Task: estimate the r2SCAN result for Ca2O10PbSi2Ti (P-1).
Answer: magnetization M 0.00 μB per atom

Task: estimate the r2SCAN result for Al2GeNi3 (P4/mmm).
Answer: formation energy -0.45 eV per atom

Q: What does r²SCAN+rVV10 give for CsNi12Sr7 (P3m1)?
A: The density is 4.77 g/cm^3, the energy relative to competing phases is 67 meV per atom, the atomization energy per atom is 3.62 eV per atom and the DOS(EF) is 0.64 per eV per atom.

Task: estimate the r2SCAN result for AlB2Cr2 MAB phase.
Answer: magnetization M 0.00 μB per atom

Task: estimate the r²SCAN+D4 result for Au5Bi2Sb4 (P-3m1).
Answer: shear modulus of elasticity 17 GPa and modulus of elasticity 48 GPa

Task: estimate the LDA result for a (001) slab of HfPt5Sn (P4/mmm).
Answer: surface formation energy 1.57 J m⁻²

Q: What does HSE06 give for Cd3F2O4Si (P21/m)?
A: The formation energy is -1.93 eV per atom.

Task: estimate the r2SCAN result for Hf12GaC9Bi6 (P-31m).
Answer: shear modulus of elasticity 50 GPa and modulus of elasticity 123 GPa

Q: What does r2SCAN give for KBa2Pt8 (Cm) (no spin)?
A: The calculated VBM–CBM gap is 0.00 eV.

Task: estimate the r2SCAN result for the (0001) surface of Ti3B5O (P-3m1).
Answer: surface formation energy 0.04 J m⁻²

Task: estimate the r2SCAN result for Cr5Si3 (I4/mcm).
Answer: magnetization M 0.00 μB per atom

Q: What does r2SCAN give for a (101) slab of As4Sn5Sr (P2/m)?
A: The surface formation energy is 0.34 J m⁻².

Task: estimate the a search for hops corrected in HSE06 (with a learned potential, which alone relaxed some or all structures) result for Ba2CeO4 (Pbam) (ion: Cu, by: interstitial, directions: 1).
Answer: HSE06 diffusion barrier for interstitial copper along the most favourable path 0.84 eV

Q: What does r2SCAN give for Ir2O7Tl2 (Imma)?
A: The shear modulus of elasticity is 78 GPa and the modulus of elasticity is 201 GPa.

Task: estimate the r2SCAN result for Pd7Tl (P4/mmm).
Answer: formation energy -0.11 eV per atom

Q: What does r2SCAN give for B16ThY7 (P6/mmm)?
A: The incompressibility is 163 GPa.

Q: What does PBEsol give for TiSiS (P4/nmm)?
A: The incompressibility is 145 GPa.

Q: What does r2SCAN give for Cu2FeGaO4 (P2/m)?
A: The formation energy is -1.35 eV per atom.

Task: estimate the r2SCAN result for Ac2O5Ti (P21/c).
Answer: mean atomic volume 16.9 Å³ per atom

Task: estimate the r²SCAN+rVV10 result for a (0001) slab of Al2OTe2 (P-3m1).
Answer: surface formation energy 0.11 J m⁻²

Task: estimate the r²SCAN+rVV10 result for Ca3EuSe2S2 (I4/mmm).
Answer: incompressibility 57 GPa

Task: estimate the SCAN result for K2O10Ti5 (Cmcm).
Answer: density 3.25 g/cm^3 and DOS(EF) 0.18 per eV per atom

Q: What does r2SCAN give for the (111) surface of Hf6Pd16Si7 (Fm-3m)?
A: The surface formation energy is 1.85 J m⁻².

Q: What does LDA give for Pt7RuV4 (Cmm2)?
A: The magnetization M is 0.00 μB per atom.

Q: What does r2SCAN give for Pt2ReTa4 (I4/mmm)?
A: The magnetization M is 0.00 μB per atom.

Task: estimate the the study of adsorption in HSE06 (starting from r²SCAN's structures) result for a (0001) slab of BiO6ScY2 (R-3).
Answer: HSE06 adsorption energy of H2O -0.39 eV

Task: estimate the r2SCAN result for ordered ScSe0.5S0.5 (R-3m).
Answer: mean atomic volume 19.0 Å³ per atom

Q: What does r2SCAN give for NaOs4Si4Sr2Y (P4/mmm)?
A: The magnetization M is 0.00 μB per atom.

Task: estimate the r²SCAN+rVV10 result for Rb3SbTe3 (P213).
Answer: mean surface energy of the equilibrium morphology 0.25 J m⁻², percentage of total facet area from the dominant form in the equilibrium morphology 50 %, Wulff shape flatness 1, equilibrium crystal shape (ECS) elongation 1, equilibrium morphology sphericity 0.94 and formation energy ΔEf for a 5 nm crystallite -0.852 eV per atom

Q: What does HSE06 give for Gd2NH3 (I-42d)?
A: The calculated direct gap Eg^dir is 2.36 eV and the bandgap calculated with spin–orbit coupling (SOC) is 2.23 eV.

Q: What does HSE06 give for ordered Ga0.5Al0.5S (R3m)?
A: The calculated VBM–CBM gap is 2.23 eV.

Q: What does HSE06 give for Ba3O4Zn (Cmm2)?
A: The calculated VBM–CBM gap is 2.29 eV.